DFT results

DD-r2SCANH predicts that Al₃Sb₂As [Cm] has a calculated Eg (direct) of 1.437 eV.